First-principles data

Q: What does DFT (r2SCAN) give for MgHf3 [Pm-3m]?
A: The calculated density is 10.74 g/cm^3, the cohesive energy is 5.09 eV per atom and the total density of states (TDOS) at EF is 0.63 per eV per atom.

Q: What does DFT (r2SCAN) give for triclinic MgS2O7 [P-1]?
A: The calculated density is 2.46 g/cm^3, the formation energy ΔEcp relative to the most competing phases is -72 meV/atom and the cohesive energy is 4.54 eV per atom.

Q: What does DFT (PBEsol) give for Sc2Ir3Al [Cmmm]?
A: The calculated density is 12.61 g/cm^3, the formation energy ΔEcp relative to the most competing phases is 25 meV/atom and the total density of states (TDOS) at EF is 0.10 per eV per atom.

Q: What does DFT (r2SCAN) give for PtBi2 [P31m]?
A: The calculated density is 12.65 g/cm^3, the formation energy ΔEcp relative to the most competing phases is 55 meV/atom, the cohesive energy is 3.64 eV per atom and the total density of states (TDOS) at EF is 0.31 per eV per atom.
Experiment gives PtBi2 (pyrite, Pa-3) a density of 13.526 g/cm³ (298 K).

Q: What does DFT (r2SCAN) give for tetragonal Pd3AgBe2 [P4/mmm]?
A: The calculated density is 9.67 g/cm^3, the formation energy ΔEcp relative to the most competing phases is -5 meV/atom, the cohesive energy is 4.26 eV per atom and the total density of states (TDOS) at EF is 0.23 per eV per atom.

Q: What does r2SCAN+rVV10 give for Er2Mo2C3 [C2/m]?
A: The calculated density is 9.32 g/cm^3, the formation energy ΔEcp relative to the most competing phases is -58 meV/atom and the total density of states (TDOS) at EF is 0.22 per eV per atom.

Task: estimate the r2SCAN+rVV10 result for yavapaiite-type BaGe(PO4)2 [C2/m].
Answer: calculated density 4.32 g/cm^3, formation energy ΔEcp relative to the most competing phases -43 meV/atom and cohesive energy 5.63 eV per atom

Q: What does DFT (r2SCAN) give for NaSbO2 [C2/c]?
A: The calculated density is 4.75 g/cm^3, the formation energy ΔEcp relative to the most competing phases is 13 meV/atom and the cohesive energy is 3.94 eV per atom.

Task: estimate the DFT (r2SCAN) result for Sc2Ge2O7 [P-1].
Answer: calculated density 4.55 g/cm^3, formation energy ΔEcp relative to the most competing phases 55 meV/atom and cohesive energy 5.96 eV per atom

Q: What does DFT (r2SCAN) give for cubic Na2Pt3B [P4332] (no spin)?
A: The calculated density is 12.36 g/cm^3, the cohesive energy is 4.58 eV per atom and the total density of states (TDOS) at EF is 0.23 per eV per atom.

Task: estimate the r2SCAN+U result for tetragonal Zn3MnFe8O16 [P-4m2].
Answer: calculated density 5.21 g/cm^3 and formation energy ΔEcp relative to the most competing phases 0 meV/atom

Task: estimate the DFT (r2SCAN) result for hexagonal MnFeGa [P63/mmc].
Answer: calculated density 7.49 g/cm^3, formation energy ΔEcp relative to the most competing phases 71 meV/atom, cohesive energy 3.67 eV per atom and total density of states (TDOS) at EF 0.22 per eV per atom